Simulation summary

At the GGA-PBEsol level, one Zr adatom at the triangular-microfaceted B step of the Hf(0001) surface shows a total-energy difference, adatom at the base of the step minus adatom on the terrace of -1.197 eV.